Calculations on the Cmcm NiB (010)/P6_3/mmc InSe (0001) interface with r2SCAN+rVV10 with HSE06 band edges (remark: this method failed a lab check: a barrier's change between two metals on one substrate) yield an n-type barrier height of 0.0300 eV and a p-type barrier height of 1.09 eV.